With r2SCAN, we obtain for Cu4RuTa [F-43m, No. 216] a bulk modulus of 222 GPa.
Calculations on SnCr5 [Cmmm, No. 65] with SevenNet-l3i5 (machine-learned potential) yield a bulk modulus of 191 GPa.